DFT results

Compound & System & Functional & Remark & Result \\
\hline
methylated a-SiO$_{2}$ (SiOCH model) with 2.8 Si-CH$_{3}$ and 1.4 OH per nm² & reaction O-H* + Hf(MeCp)2Me(OMe) → O-Hf(MeCp)2Me* + MeOH (Hf(MeCp)2Me(OMe) = methoxo(methyl)bis(methylcyclopentadienyl)hafnium), 1.45 nm² cell, gas at 10 Pa & transition-state theory on HSE06-D3(BJ)//r²SCAN+rVV10 & r2SCAN+rVV10 missed its lab check on sticking probabilities; one patch of a glass that a learned potential made; the slab may have a lower form & log10 of the net rate per site in s⁻¹, ignoring competing reactions (150 °C) 2.8; log10 of the net rate per site in s⁻¹, ignoring competing reactions (250 °C) 1.4; log10 of the net rate per site in s⁻¹, ignoring competing reactions (350 °C) 0.5; log10 of the net rate per site in s⁻¹, ignoring competing reactions (450 °C) -0.2 \\
a-Si$_{3}$N$_{4}$ with 4.3 NH$_{2}$/nm² and 4.3 NH/nm² & reaction N-H* + MoO2Cl2 → N-MoO2Cl* + HCl at a full inhibitor layer of acetic acid (bound by AcOH + NH2* → C2H3O2* + NH3; 4.3 per nm²), 1.16 nm² cell, gas at 10 Pa & transition-state theory on optB88-vdW//r²SCAN+rVV10 & not checked against measurements; its edge-sharing tetrahedra may be unusually reactive; one patch of a glass that a learned potential made; the slab has a lower form; with estimated vibrations & log10 of the net rate per site in s⁻¹, ignoring competing reactions (250 °C) -4.2; log10 of the net rate per site in s⁻¹, ignoring competing reactions (400 °C) -3.3; log10 of the net rate per site in s⁻¹, ignoring competing reactions (550 °C) -2.7 \\
amorphous Al$_{2}$O$_{3}$ with 7.2×10¹⁴ OH/cm² & reaction MoCl5 → MoCl4* + Cl* at a full inhibitor layer of benzotriazole (bound by benzotriazole + OH* → C6H4N3* + H2O; 3.6 per nm²), 1.11 nm² cell, gas at 10 Pa & transition-state theory on r²SCAN+rVV10 & not checked against measurements; a structure isn't fully relaxed; from a constrained structure, not a true saddle; one patch of a glass that a learned potential made; the final products' energy is unknown; the slab has a lower form; the top may be a constrained point on the way into the layer; with estimated vibrations & log10 of the net rate per site in s⁻¹, ignoring competing reactions (250 °C) -31.6; log10 of the net rate per site in s⁻¹, ignoring competing reactions (400 °C) -25.1; log10 of the net rate per site in s⁻¹, ignoring competing reactions (550 °C) -20.9 \\
clean (0001) surface of ruthenium & reaction HfCp(NMe2)3 → Hf(C5H5)(NMe2)2* + NMe2* (HfCp(NMe2)3 = (cyclopentadienyl)tris(dimethylamido)hafnium) at a full inhibitor layer of benzaldehyde (bound by benzaldehyde → C7H5O* + ½ H2; 2.5 per nm²), 1.57 nm² cell, gas at 10 Pa & transition-state theory on optB88-vdW//r²SCAN+rVV10 & not checked against measurements; no saddle was found; the inhibitors move aside, over an unknown barrier; the product can fall back, so it assumes a further step that takes 1 s; the products lie above the transition state; with estimated vibrations & log10 of the net rate per site in s⁻¹, ignoring competing reactions (150 °C) -30.3; log10 of the net rate per site in s⁻¹, ignoring competing reactions (250 °C) -28.5; log10 of the net rate per site in s⁻¹, ignoring competing reactions (350 °C) -27.2 \\
amorphous HfO2 with 6.7 OH per nm² & reaction [C5H7O2]* + HfCp2Cl2 → Cl* + [C5H7O2]Hf(C5H5)2Cl* (HfCp2Cl2 = dichlorobis(cyclopentadienyl)hafnium) at a full inhibitor layer of acetylacetone (enol) (bound by Hacac + OH* → C5H7O2* + H2O; 3.3 per nm²), less one molecule per cell,, 1.19 nm² cell, gas at 10 Pa & transition-state theory on optB88-vdW//r²SCAN+rVV10 & not checked against measurements; one patch of a glass that a learned potential made; the product can fall back, so it assumes a further step that takes 1 s; with estimated vibrations & log10 of the net rate per site in s⁻¹, ignoring competing reactions (150 °C) -11.2; log10 of the net rate per site in s⁻¹, ignoring competing reactions (250 °C) -11.7; log10 of the net rate per site in s⁻¹, ignoring competing reactions (350 °C) -12.0 \\
clean (110) surface of tungsten & reaction Hf(NEtMe)4 → Hf(NEtMe)3* + NEtMe* (Hf(NEtMe)4 = tetrakis(ethylmethylamido)hafnium) at a full inhibitor layer of butylphosphonic acid (bound by BuPO3H2 → PC4H10O3* + ½ H2; 5.4 per nm²), less one molecule per cell,, 1.48 nm² cell, gas at 10 Pa & transition-state theory on rev-vdW-DF2//r²SCAN+rVV10 & not checked against measurements; a surface atom is drawn up, over an unknown barrier; from a constrained structure, not a true saddle; its electronic state is in doubt; the final products' energy is unknown; the inhibitors move aside, over an unknown barrier; the reference layer relaxed to a lower form; with estimated vibrations & log10 of the net rate per site in s⁻¹, ignoring competing reactions (150 °C) -143.0; log10 of the net rate per site in s⁻¹, ignoring competing reactions (250 °C) -117.0; log10 of the net rate per site in s⁻¹, ignoring competing reactions (350 °C) -99.3 \\